| Compound | Method | Ideal work of separation [J m-2] | Shortest nearest-neighbor distance across the interface [angstrom] | Interface dipole barrier [eV] |
|---|---|---|---|---|
| Pnma Sb2Se3(100) on P21/c XeF4(10-2) | r2SCAN+rVV10 | 1.11 | 1.93 | -2.58 |